DFT results

Calculations on CaCdZn (space group Pnma) with r2SCAN meta-GGA yield a density of 5.16 g/cm³, an energy above competing phases of 16 meV/atom, a cohesive energy of 1.87 eV/atom and a states at Fermi level of 0.48 per eV per atom.
With G0W0 with spin-orbit coupling, we obtain for monoclinic Li₄PdPt₂O₈ (space group No. 12) a calculated band gap of 2.12 eV.